Computed values

We ran DFT-r2SCAN on trigonal CaSnTeO6 (P312) and found that its frequency of the lowest Γ-point optical mode (negative values denote imaginary frequencies) is 128.9 cm-1, its c-axis lattice thermal conductivity at 300 K is 4.994 W/m·K and its average κ_L at 300 K (isotopically pure) is 10.10 W/m·K.